Calculated properties

Task: estimate the r²SCAN result for Sc6Sn2SiTe3 (C2/m, monoclinic).
Answer: mass per unit volume 5.095 g/cm³, average distance from each atom to its closest neighbor 2.828 Å, lattice parameter along the a axis 7.126 Å, lattice constant b 12.33 Å, length of lattice vector c 7.213 Å and β angle of the conventional unit cell 109.2 °